Simulation summary

compound & space group & system & method & remark & result \\
\hline
orthorhombic PdPt3Si2 & C222 & In-for-Pd substitution, sublattice concentration 1/4 & PBE & - & unit-cell edge length a 5.642 angstrom; b-axis length 6.092 angstrom; unit cell dimension c 5.632 angstrom; avg. dopant–NN distance (10 neighbors) 2.788 angstrom; change in average atomic volume 2.401 % \\
InBi & P4/nmm & (100) surface, 9.8 Å film & PBEsol & - & mean nearest-neighbour distance 3.120 angstrom; slab thickness between the outermost nuclei 7.205 angstrom; minimum nearest-neighbour distance 3.116 angstrom \\
tetragonal La3PTe2 (110) & I4/mmm & 12.7 Å thick layer & PBEsol & - & E_vac − E_F 2.9 eV \\
hexagonal GaInBN3 & P6_3/m & - & rev-vdW-DF2 & - & ρ_calc 4.690 g/cc; mean nearest-neighbour distance 1.628 angstrom; unit-cell edge length a 5.329 angstrom; unit cell dimension c 6.833 angstrom; average distance between B and its 3 nearest neighbours 1.463 angstrom; average distance between Ga and its 3 nearest neighbours 1.856 angstrom \\
Na4BrF3 & Pm-3m & - & PBE & - & ρ_calc 2.686 g/cc; mean nearest-neighbour distance 2.606 angstrom; unit-cell edge length a 5.211 angstrom; average distance between F and its 6 nearest neighbours 2.606 angstrom; average distance between Br and its 6 nearest neighbours 2.606 angstrom \\
hexagonal MoZrS4 & P-6m2 & neutral Mo on the S site (next to 3 Mo), 24-atom host supercell & optB88-vdW & doubtful: the average over energy may be far from the value at the Fermi level itself, and can even change the other way & D(E) averaged from about 0.4 eV below to about 0.4 eV above E_F 0.496 states/eV per atom \\
Sb4Se3Te3 & Pm & sheet, 1 layer & PBE & doubtful & ionization potential (IP) 5.2 eV \\
monoclinic AlGa2In2PAs4 & Cm & - & PET-OMat-S (machine-learned potential) & - & incompressibility 58 GPa \\
MoN & I4/mmm & (110) surface, 4.0 Å film & LDA & - & D(E) averaged from about 0.2 eV below to about 0.2 eV above E_F 0.424 states/eV per atom \\
tetragonal Nb2PbBaO6 & P4/mmm & neutral Ba-site vacancy, 40-atom host supercell & PBEsol & - & average displacement of first-nearest-neighbor atoms away from the defect site 0.051 angstrom; largest host-atom relaxation distance 0.284 angstrom \\
cubic calcium chloride (CaCl2) & Fm-3m & (311) facet, 10.0 Å thick layer & LDA & - & ionization potential (IP) 8.2 eV \\
cubic NiVSi (110) & F-43m & 7.8 Å thick layer & r2SCAN & doubtful & D(E) averaged from about 0.2 eV below to about 0.2 eV above E_F 0.505 states/eV per atom; electron spin polarization in an energy window around E_F 69.44 % \\